First-principles data

| Compound | Symmetry | Case | Method | Remark | Result |
|---|---|---|---|---|---|
| CaSrSeS3 | Aem2 | - | r²SCAN | - | mean electron effective mass 0.48 electron masses |
| ZnZr3P | Cmcm | - | rVV10+SOC | - | formation energy -0.63 eV per atom |
| In2AsSb | Pmc21 | neutral In-on-Sb antisite, 32-atom cell | LDA | - | calculated gap between filled and empty levels 0.000 eV |
| Fe3Cr3GeAs2 | P-62m | (10-10) surface, 20.4 Å slab | GGA-PBEsol | - | mean distance to the nearest neighbour 2.344 Å; distance between the film's outermost nuclei 19.18 Å; shortest distance between two atoms 2.255 Å |
| NiPt2W | I4/mmm | - | MACE-MPA-0 (machine-learned potential) | - | lowest optical phonon at the zone centre (negative if imaginary) 120.4 cm⁻¹ |
| CrTi3C4 | R-3m | Mo(Ti) defect (site 2 of 2), sublattice concentration 1/12 | r²SCAN | doubtful | substitution energy 1.55 eV |
| Zr5S8 | R-3m | - | GGA-PBEsol | - | density of states within about 0.4 eV of the Fermi level 0.366 states/eV per atom |
| AlMoTi2 | - | (110)-oriented slab, thickness of about 14 Å, with substitution of the outermost Ti by W | HSE | - | calculated band gap 0.00 eV |
| CoTeMoO6 | P21212 | 2D sheet, 2L | r2SCAN+rVV10 | not the ground state | net magnetic moment 0.33 μB per atom |
| Ni2PtCo2 | R-3m | (10-11) surface, 4.4 Å slab | LDA | - | density of states within about 0.2 eV of the Fermi level 1.624 states/eV per atom; spin polarisation near the Fermi level -73.80 %; largest spin moment on one atom 1.919 μB |
| tetragonal silver tetraiodocadmate | I-42m | (101) surface, 11.3 Å slab | GGA-PBEsol | - | ionization potential 5.94 eV |
| Sc5Ge3 | P63/mcm | Lu substituting for Sc (8-fold site), 1 in 20 | r²SCAN | - | substitution energy 0.26 eV |
| RhAg2Sc3Ge3 | Amm2 | - | SevenNet-l3i5 (machine-learned potential) | - | volume 18.1 Å³ per atom |
| Bi2Sb2S3Se3 | - | S(Bi)[0] defect (3-fold site) in a sheet, 30-atom simulation cell | GGA-PBEsol | doubtful: it relaxed to a cell whose proportions differ from the given one's by over 8% | ionization potential 5.45 eV |
| Ga4InPt3Ca2 | C222 | Ge(Ga) defect (site 1 of 3), sublattice concentration 1/12 | MACE-MPA-0 (machine-learned potential) | - | substitution energy 0.25 eV |
| RhMnTiGe | F-43m | - | r²SCAN | - | volume 13.1 Å³ per atom |